First-principles data

* monoclinic niobium(IV) oxychloride (C2, No. 5): r2SCAN+D4 magnetic moment per atom 0.00 μB per atom